Simulation summary

crystal & space group & functional & index of refraction along a at a wavelength of 589 nm & refractive index n along [010] at λ = 589 nm & refractive index at 589 nm for light polarized along c \\
\hline
C$_{14}$H$_{10}$CdN$_6$Zn & Cccm, no. 66 & r²SCAN+rVV10 shifted to the HSE06 gap & 1.66 & 1.55 & 1.72 \\